Simulation summary

r2SCAN meta-GGA predicts that Sr4Ir2Zn3 (space group C2/m) has a real permittivity ε′ at 633 nm of -2.5 and an imaginary dielectric function ε2(633 nm) of 11.
r2SCAN meta-GGA gives EuPd2Cu3 (space group P6/mmm, hexagonal) a real permittivity ε′ at 633 nm of -5.7 and an imaginary dielectric function ε2(633 nm) of 14.
r2SCAN meta-GGA predicts that VCr5Ge2 (space group P-4m2, tetragonal) has a real permittivity ε′ at 633 nm of -1.0 and an imaginary dielectric function ε2(633 nm) of 41.
r2SCAN meta-GGA predicts that Mg6RhGa12 (space group R-3, rhombohedral) has a real permittivity ε′ at 633 nm of -24 and an imaginary dielectric function ε2(633 nm) of 30.
r2SCAN+rVV10 predicts that BaSnAs2 (space group I4/mcm) has a real permittivity ε′ at 633 nm of 20 and an imaginary dielectric function ε2(633 nm) of 7.5.
r2SCAN+rVV10 predicts that BiSbTe2 (space group P3m1, trigonal) has a real permittivity ε′ at 633 nm of 23 and an imaginary dielectric function ε2(633 nm) of 47.
r2SCAN meta-GGA predicts that RhPdSb (space group P4/nmm) has a real permittivity ε′ at 633 nm of -3.7 and an imaginary dielectric function ε2(633 nm) of 26.
r2SCAN meta-GGA gives Ti6SiN4 (space group Cmcm, orthorhombic) a real permittivity ε′ at 633 nm of -5.2 and an imaginary dielectric function ε2(633 nm) of 21.
r2SCAN meta-GGA gives Ta6VOs (space group I4/mmm, tetragonal) a real permittivity ε′ at 633 nm of -0.63 and an imaginary dielectric function ε2(633 nm) of 21.
r2SCAN meta-GGA gives Hf2Ni6Ga (space group P-3m1, trigonal) a real permittivity ε′ at 633 nm of -4.3 and an imaginary dielectric function ε2(633 nm) of 24.
r2SCAN meta-GGA predicts that ScInGa2 (space group P4/mmm, tetragonal) has a real permittivity ε′ at 633 nm of -15 and an imaginary dielectric function ε2(633 nm) of 36.
r2SCAN meta-GGA gives Hf8MnCo2 (space group C2/m) a real permittivity ε′ at 633 nm of 8.1 and an imaginary dielectric function ε2(633 nm) of 27.
r2SCAN meta-GGA gives MnCoGa2 (space group I4/mmm, tetragonal) a real permittivity ε′ at 633 nm of 4.0 and an imaginary dielectric function ε2(633 nm) of 24.
r2SCAN meta-GGA gives La2CuZn2 (space group C2/m, monoclinic) a real permittivity ε′ at 633 nm of -8.6 and an imaginary dielectric function ε2(633 nm) of 20.
r2SCAN meta-GGA gives HfNiIrAl (space group F-43m, cubic) a real permittivity ε′ at 633 nm of 6.1 and an imaginary dielectric function ε2(633 nm) of 14.
r2SCAN meta-GGA predicts that Ti2MoIn (space group P4/mmm, tetragonal) has a real permittivity ε′ at 633 nm of 14 and an imaginary dielectric function ε2(633 nm) of 27.
r2SCAN meta-GGA gives SrIrZnGa (space group R3m) a real permittivity ε′ at 633 nm of -8.0 and an imaginary dielectric function ε2(633 nm) of 11.
r2SCAN meta-GGA gives Hf3Ga4 (space group Cmcm) a real permittivity ε′ at 633 nm of 6.5 and an imaginary dielectric function ε2(633 nm) of 21.
r2SCAN meta-GGA gives Ca2IrGa12 (space group P4/mmm, tetragonal) a real permittivity ε′ at 633 nm of 2.8 and an imaginary dielectric function ε2(633 nm) of 26.
r2SCAN meta-GGA gives SrCaPdAg (space group Amm2, orthorhombic) a real permittivity ε′ at 633 nm of -8.2 and an imaginary dielectric function ε2(633 nm) of 13.
r2SCAN meta-GGA predicts that La2Ag7Al3 (space group P2/m) has a real permittivity ε′ at 633 nm of -6.1 and an imaginary dielectric function ε2(633 nm) of 14.
r2SCAN meta-GGA gives Cu4Au5Al (space group P4/mmm, tetragonal) a real permittivity ε′ at 633 nm of -15 and an imaginary dielectric function ε2(633 nm) of 7.3.
r2SCAN meta-GGA gives YPdZnGa2 (space group I-4m2) a real permittivity ε′ at 633 nm of -8.4 and an imaginary dielectric function ε2(633 nm) of 8.7.
r2SCAN meta-GGA gives Ca3Rh7B2 (space group R-3m, rhombohedral) a real permittivity ε′ at 633 nm of -13 and an imaginary dielectric function ε2(633 nm) of 17.
r2SCAN+rVV10 gives La2BeSb4 (space group P-4m2, tetragonal) a real permittivity ε′ at 633 nm of 5.1 and an imaginary dielectric function ε2(633 nm) of 13.
r2SCAN meta-GGA gives ScZrNi4In2 (space group P-6m2) a real permittivity ε′ at 633 nm of 1.5 and an imaginary dielectric function ε2(633 nm) of 11.
r2SCAN meta-GGA gives Mo2Pt (space group I41/amd, tetragonal) a real permittivity ε′ at 633 nm of -10 and an imaginary dielectric function ε2(633 nm) of 32.
r2SCAN meta-GGA gives Ca2Ga5Ge (space group Cmcm) a real permittivity ε′ at 633 nm of 3.5 and an imaginary dielectric function ε2(633 nm) of 30.
r2SCAN+rVV10 predicts that BaPtBi2 (space group Cmmm, orthorhombic) has a real permittivity ε′ at 633 nm of 3.8 and an imaginary dielectric function ε2(633 nm) of 18.
r2SCAN meta-GGA predicts that MnFe3 (space group I4/mmm) has a real permittivity ε′ at 633 nm of -0.31 and an imaginary dielectric function ε2(633 nm) of 13.
r2SCAN meta-GGA predicts that Sc2CuAg (space group Fm-3m, cubic) has a real permittivity ε′ at 633 nm of -2.6 and an imaginary dielectric function ε2(633 nm) of 6.4.
r2SCAN meta-GGA predicts that LaYMg2Au4 (space group R-3m, rhombohedral) has a real permittivity ε′ at 633 nm of -8.5 and an imaginary dielectric function ε2(633 nm) of 11.